Calculated properties

PBEsol run on AlGaO3 in #148 (remark: doubtful: it includes the strain energy of another functional's geometry) finished: energy relative to the ordered R32 structure = -6.200 meV/atom
r2SCAN run on LuScO3 in #148 finished: energy relative to the ordered R32 structure = -7.315 meV/atom